PBE run on monoclinic Cu2SnS3 finished: shortest interatomic distance = 2.307 Å
SevenNet-l3i5 (machine-learned potential) run on cubic NaTaS3 [No. 221] finished: atomic volume = 22.5 Å^3/atom
PBEsol run on trigonal Se3S [No. 144], substitutional I on the S site, 1 in 9 finished: a-axis lattice constant = 8.271 Å, c-axis lattice parameter = 4.960 Å, ⟨dNN⟩ (dopant site, 2-fold coordination) = 2.878 Å, per-atom volume change ΔV/V0 = 3.172 %
r2SCAN run on beta-Sn3N4, (0001) facet, 3.4 Å film finished: EA = 4.80 eV
PBE+D4 run on sphalerite-type CdSe finished: reciprocal of the direction-averaged inverse hole effective mass = 0.146 mₑ, Hill shear modulus = 13.98 GPa, Hill-averaged Young's modulus = 38.31 GPa, elastic stiffness coefficient c11 = 59.47 GPa, elastic stiffness coefficient c12 = 44.03 GPa, elastic stiffness coefficient c44 = 20.80 GPa; vs observed: CdSe (F-43m): Young's modulus = 53 GPa (film, on GaSb (211)B substrate, nanoindentation); CdSe (P63mc): hole mass = 0.6 m_e (density-of-states), shear modulus = 15.3 GPa
PBEsol run on MoS2, substitutional Sb on the Mo site in a sheet, 1 in 12 finished: calculated maximum gap around the Fermi energy = 0.747 eV, calculated highest occupied to lowest unoccupied eigenvalue gap = 0.000 eV
r2SCAN run on hexagonal ZrN [No. 194] finished: a-axis lattice constant = 3.186 Å, c-axis lattice parameter = 5.490 Å
rigid-ion Morse (force field) run on tetragonal ZrTiO4 [No. 119], (100) facet, 3.9 Å film finished: surface energy per unit area = 1.69 J m-2
PBEsol run on CaMgCr4O8 [F-43m] (remark: not the ground state) finished: reciprocal of the direction-averaged inverse hole effective mass = 3.849 mₑ, maximum spin magnetic moment on a single atom = 2.840 Bohr magnetons, MgCr2O4–CaCr2O4 mixing energy (Fd-3m endmembers as reference) = 13.18 meV per atom
PET-OMat-S (machine-learned potential) run on monoclinic InGaAl4B2P8 [No. 6] finished: formation energy from the elements = -0.34 eV/atom
PBE run on rhombohedral LaYAl2O6 [No. 155], substitutional Sr on the Y site, 1 in 4 finished: a-axis lattice constant = 5.376 Å, c-axis lattice parameter = 13.03 Å, ⟨dNN⟩ (dopant site, 3-fold coordination) = 2.483 Å, per-atom volume change ΔV/V0 = 0.746 %
PBE run on trigonal In2GaP3 [No. 156], neutral native P interstitial, 24-atom cell (remark: doubtful) finished: total spin magnetic moment of the cell = 0.109 Bohr magnetons, maximum spin magnetic moment on a single atom = 0.019 Bohr magnetons
LAK run on triclinic SiGe [No. 1] (remark: doubtful: it includes the strain energy of another functional's geometry) finished: formation energy from the elements = 0.31 eV/atom
optB88-vdW run on Cr3Si-type Nb3Al, neutral Nb vacancy, 32-atom cell finished: density of states N(E) averaged over approximately EF ± 0.4 eV = 1.146 states/eV per atom
r2SCAN+D3(BJ) run on orthorhombic In2Te5 [No. 36], 2D slab, 2 layers finished: cleaving energy = 0.31 J m-2
PBEsol run on trigonal Co2AlSi2 [No. 164], (0001) facet, 18.5 Å film finished: work function = 4.96 eV
PBEsol run on C54 TiSi2 [No. 70], (100) facet, 6.0 Å film finished: average nearest-neighbor distance = 2.477 Å, slab thickness between the outermost nuclei = 4.686 Å, shortest interatomic distance = 2.443 Å
LDA run on YN, film with its surfaces parallel to the (001) planes, about 15 Å thick finished: EA = 3.48 eV
PBE run on hexagonal Ni2AsBi [No. 187], substitutional In on the Bi site, 1 in 8 finished: density of states N(E) averaged over approximately EF ± 0.4 eV = 0.584 states/eV per atom
vdW-DF-C09 run on trigonal ScAlN2 [No. 156], (11-20) facet, 10.0 Å film (remark: doubtful: it includes the strain energy of another functional's geometry) finished: surface energy per unit area = 1.84 J m-2
PBEsol run on trigonal PtCu3Al6 [No. 156] finished: density of states N(E) averaged over approximately EF ± 0.4 eV = 0.257 states/eV per atom
HSE06@PBE run on HfSeS [P3m1], sheet, 2 layers finished: ionization potential (IP) = 6.16 eV
PBE0@PBE run on Li3Zn2SbO6 [C2/m], (010) surface, 13.7 Å film finished: calculated direct band gap = 4.799 eV
r2SCAN run on orthorhombic CoNi3Si8 [No. 47] finished: a-axis lattice constant = 3.790 Å, unit cell dimension b = 5.315 Å, c-axis lattice parameter = 7.585 Å